Computed values

Crystal & Space group & Case & Functional & Remark & Result \\
\hline
a-SrTiO₃ & - & reaction Sr-O + H2O → Sr-OH + H-O of one molecule with one Sr-O bond, for cleavage of one typical Sr–O bond of length 2.59 Å, Sr center bound to 7 O, departing O bound to 1 Ti and 3 Sr, angles at O of 89°, 97° and 110° to the bond & r²SCAN+rVV10 & not checked against measurements; a learned potential made the glass; other bonds change too; the search is unsure in glasses with a metal & energy of the unreacted molecule adjacent to the bond vs. the isolated molecule and guest-free glass -0.13 eV \\
gaseous (SiF3)2O⁺ & - & doublet, cation of: hexafluorodisiloxane & ωB97X-D3(BJ) & - & Hirshfeld spin population on each Si atom 0.03; Hirshfeld spin density on O 0.85 \\
clean (0001) facet of Ru & - & reaction Ru(EtCp)2 → C14H17Ru* + H* (by C-H scission; Ru(EtCp)2 = bis(ethylcyclopentadienyl)ruthenium) at a full inhibitor layer of ethanol (bound by EtOH → C2H5O* + ½ H2; 5.7 per nm²), slab cell with a surface area of 1.57 nm² & r²SCAN+rVV10 & the inhibitors move aside, over an unknown barrier & reacting C-H distance at the transition state 1.53 angstrom; reacting H-Ru distance at the transition state 1.70 angstrom; reacting C-Ru distance at the transition state 2.30 angstrom \\
the reaction CHCC* → CH* + C2* on Al-terminated Al3Ta(110) & - & - & RPBE//rev-vdW-DF2 & - & E_a from the adsorbed reactant 2.07 eV \\
[FeCl₃(H₂O)₃] dissolved in water & - & distorted octahedral, sextet & ωB97M-V/SMD//B3LYP-D4 with no outer waters & - & IAO-derived charge on the iron atom 1.71 e; average IAO charge per Cl ligand -0.66 e; IAO group charge averaged over the water ligands 0.09 e; charge of the most positive hydrogen atom in the intrinsic atomic orbital basis 0.434 e; spin population on Fe 4.21 \\
In-Ga-Zn oxide (amorphous, 1:2:1 metal atomic ratio) & - & O atom (bonded to 2 Ga and 2 Zn at 1.88 to 2.03 Å), quenched structure 1, no defects & HSE06 on r²SCAN geometries & such values missed their lab check; a learned potential made the glass; the sign means little, as η is near 1 & nuclear quadrupole coupling constant C_Q of ¹⁷O -2.10 MHz \\
extra Ru atom in PSG with P:Si = 1:8 & - & charge state +1, averaged over cells & HSE06 on r²SCAN geometries & not checked against measurements; the glass is a bond-switching model & migration barrier over 10 Å from the lowest-energy site 1.03 eV \\
PtTe & No. 166 & r2SCAN-relaxed structure & HSE06 + Boltzmann transport with a constant mean free path & not checked against measurements; without dispersion, so weakly bound layers or chains may lie too far apart & [ρ(B) − ρ(0)]/ρ(0) (orbital, B ⊥ J, mean of three axes, Bλ = 100 T nm) 0.70 %; [ρ(B) − ρ(0)]/ρ(0) (orbital, B ⊥ J, mean of three axes, Bλ = 1000 T nm) 24 %; orbital Δρ/ρ (B ∥ I, three-axis average, Bℓ = 100 T nm) 0.53 %; orbital Δρ/ρ (B ∥ I, three-axis average, Bℓ = 1000 T nm) 22 % \\
OH-terminated amorphous InGaZnO₄ (6.9 OH nm⁻²) & - & surface O atom (bonded to Zn and Ga, and to Ga of the adsorbate; 0.6 Å below the adsorbate-free surface's top heavy atom) beside the adsorbed product of the step O-GaMe2* + H2O → O-GaMe(OH)* + CH4 (earlier: GaMe3 binds at O-H and loses Me as CH4), adsorbed at a surface density of 0.86 × 10¹⁴ per cm² & r²SCAN ΔSCF on r²SCAN+rVV10 geometries & its lab check passed, but had no case like this; one small patch, and a learned potential made the glass; the surface is metastable, as it has a lower form; the product may have lower forms & O 1s binding energy (referenced to the vacuum level of the adsorbate-free surface, calibrated to one measured line) 535.08 eV; O 1s binding energy shift relative to the substrate peak 0.54 eV; initial-state term of ΔE_B(O 1s) relative to the substrate line -0.04 eV; final-state term of ΔE_B(O 1s) relative to the substrate peak 0.58 eV \\
the gas-phase dissociative electron attachment e⁻ + GeCl3(OMe) → GeCl2(OMe) + Cl⁻ & - & - & B2GP-PLYP-D3(BJ)//ωB97X-D3(BJ) & not checked against measurements & reaction threshold energy from thermochemistry at 0 K 0.36 eV \\
bare β-Ga2O3(010) & - & reaction GaCl3* + CO(g) → GaCl3(CO)* at a top Ga atom (originally bonded to 3 O), 1.37 nm² cell & HSE06-D3(BJ)//r²SCAN+rVV10 & not checked against measurements; a state may be metastable; the surface is metastable, as it has a lower form & ΔE_uptake of the ligand 0.81 eV \\
Co native oxide surface model: wurtzite CoO(0001), 5.7 OH/nm², all bridging & - & reaction C5H7O2* + H* → Hacac at a full inhibitor layer of acetylacetone (enol) (bound by Hacac + OH* → C5H7O2* + H2O; 2.8 per nm²), slab cell with a surface area of 1.40 nm² & optB88-vdW//r²SCAN+rVV10 & r2SCAN+rVV10 missed its lab check on layers' densities and losses; this method nearly closes the oxide's gap & activation barrier 1.49 eV; reaction energy excluding product desorption 1.06 eV; overall reaction energy to the desorbed, non-interacting products 2.35 eV; gaseous product desorption energy 1.28 eV \\